Computed values

Cu(cyclo[CH2CH2CHCHCH2CHCHCH])(hfac) adsorbed on Al-terminated θ-CuAl2(001), hfac: hexafluoroacetylacetonate / rev-vdW-DF2 (remark: a pose with a barely broken bond is lower; some starts fell apart, so it may be short-lived) / total net Bader charge summed over the adsorbate atoms: -3.19 e / ΔΦ upon adsorption (1 adsorbate per 1.83 nm²): 0.00 eV / harmonic ν_max of the adsorbate: 3081 cm^-1
amorphous In-Ga-Zn-O (In:Ga:Zn = 1:3:6), O atom (bonded to 2 In and 2 Zn at 2.01 to 2.25 Å), non-defective cell, melt-quench realization 4 / LAK on r²SCAN geometries (remark: such values missed their lab check; a learned potential made the glass) / ¹⁷O C_Q: -1.44 MHz
single adatom of Ru on Mo(110) with one quarter of its top-layer sites taken by Ga / transition-state theory on r²SCAN+rVV10 (remark: not checked against measurements; the added element's arrangement is assumed) / single-path hopping rate in the most favourable direction at 25 °C: 6e-05 s⁻¹ / single-path hopping rate in the most favourable direction at 100 °C: 0.12 s⁻¹ / single-path hopping rate in the most favourable direction at 250 °C: 680 s⁻¹ / single-path hopping rate in the most favourable direction at 400 °C: 82000 s⁻¹
pristine (1̄11) facet of monoclinic-phase HfO₂, ordered monolayer of the thiol C2H6S (R-SH → RS* + H*, R = ethyl, H* on a surface anion) / r²SCAN+rVV10 on rev-vdW-DF2 geometries (remark: this kind of calculation missed its lab check; at one density or more, protons moved, so the layer isn't quite the equation's product) / optimal packing density in terms of energy per molecule, comparing 2.29 and 4.58: 2.29 molecules/nm²
gas-phase reaction MgCp2(C2H4) → MgCp2 + C2H4 / PBE0-D3(BJ) (remark: not checked against measurements; a ligand is only loosely held) / BDE at 298 K: 5.9 kJ mol⁻¹ / reaction entropy at a temperature of 298 K and a pressure of 1 bar: 104 J/(mol K)
gas-phase reaction TaF4(OiPr) → TaHF4 + Me2CO / transition-state theory on CCSD(T)//ωB97M-V (remark: not checked against measurements; the saddle lies below the separated products) / log10 k∞ (s⁻¹) at 200 °C: -6.9 / log10 k∞ (s⁻¹) at 300 °C: -3.5 / log10 k∞ (s⁻¹) at 400 °C: -1.1
a-InGaZnO₄ model prepared by cooling at 3 K/ps, Zn atom (bonded to 4 O; 3.47 Å from the defect) at interstitial H (charge -1; as H on metal; nearest metals Zn at 1.7 Å, In at 1.8 Å, In at 2.8 Å, Ga at 3.3 Å and Zn at 3.5 Å) / r²SCAN (remark: not checked against measurements; a learned potential made the glass; usually not the lowest form at this charge; without the cell's charged background, about 0.2 eV higher per unit of positive charge; with the core hole its sign may differ) / initial-state Zn 1s core-level binding energy shift relative to the Zn average in the defect-free film: -0.27 eV / initial-state Zn 1s core-level shift (CLS) from the same atom's binding energy in the pristine structure: -0.25 eV
initially bare Si0.5Ge0.5(100), with buckled dimers (p(2×2)), after adsorbing 3.3 Br per nm², 1.23 nm² cell / r²SCAN+rVV10 (remark: from a provisional projection; one random arrangement of the alloy) / average ICOHP of intact back bonds to Ge and Si before modification, for surface Si that bonds to 1 added Br: -5.56 eV / bond-averaged ICOHP after surface treatment for the surviving backbonds to Ge and Si of a surface Si atom with 1 newly attached Br: -5.07 eV
the reaction Co(acac)3* + H* → Co(acac)2* + Hacac* on Co/Si-terminated CoSi(100), Hacac: acetylacetone (enol), acac: acetylacetonate / optB88-vdW//rev-vdW-DF2 (remark: the same calculation in rev-vdW-DF2 missed its lab check; the saddle is only one stage's, and another may be higher; DFT didn't follow the whole path) / activation energy relative to the separately adsorbed reactants: 1.02 eV
Ru [Fm-3m], Sn on Ru's site at the intrinsic stacking fault on (111), relative to its site in the bulk / RPBE on rescaled r²SCAN geometries (VASP) (remark: not checked against measurements; the reference site may not be converged) / site energy at 1.1 Å from the fault center (hexagonal stacking): 0.734 eV / segregation energy in a cubic-stacked layer 3.2 Å from the fault centre: 0.207 eV / segregation energy in a cubic-stacked layer 5.4 Å from the fault centre: -0.069 eV
S-substituted tetragonal MoSi₂(112) (Si-terminated, one Si → S, site depth 2.5 Å) / r²SCAN+rVV10 on rescaled rev-vdW-DF2 geometries (remark: the same calculation in rev-vdW-DF2 missed its lab check on pure metals) / S_Si defect formation energy with chemical potentials from gas-phase H₂S minus H₂ for S and the elemental solid for Si: 1.05 eV / impurity segregation energy, E(this site) − E(same site type 4.4 Å deep): -0.03 eV
amorphous In-Ga-Zn-O (In:Ga:Zn = 1:3:2), O atom (bonded to 1 In, 2 Ga and 1 Zn; to 2 Ga and 1 Zn without the defect; 2.41 Å from the defect) at an O vacancy holding one H (charge -1; as H on metal; the missing O was bonded to 2 In, 1 Ga and 1 Zn; nearest metals In at 2.0 Å, In at 2.2 Å, Ga at 2.2 Å, Zn at 2.3 Å and Ga at 3.5 Å) / r²SCAN (remark: such values missed their lab check; a learned potential made the glass; metals trap two of the electrons, and in HSE06 such forms are almost never as stable as charge +1) / ¹⁷O C_Q: -3.09 MHz / η (EFG): 0.50